{"formula": "zinc-blende GaBi", "sg": "F-43m, #216", "case": "(110) face, 8.9 Å thick film", "xc": "PBEsol", "surface energy σ [J m-2]": 0.42}